Simulation summary

When Nb3P4 (P21/c) is calculated with r2SCAN+rVV10, the total magnetic moment per atom is 0.00 μB per atom.

We ran r2SCAN+rVV10 on CoMo3Te4 (P-1) and found that its total magnetic moment per atom is 0.00 μB per atom.